CdH₂O₂ (space group P3̄m1), nanosheet, 4 layers
functional: r²SCAN
electron effective mass: 0.32 m_0

ordered In₄Se₀.₅S₂.₅ (space group P2/m)
functional: r2SCAN+D4
electron effective mass: 0.15 m_0

ordered TiCoSb₀.₇₅As₀.₂₅ (space group P4̄3m)
functional: GGA-PBEsol
electron effective mass: 2.28 m_0

AlF₃ (space group Pm3̄m)
functional: GGA-PBEsol
electron effective mass: 0.54 m_0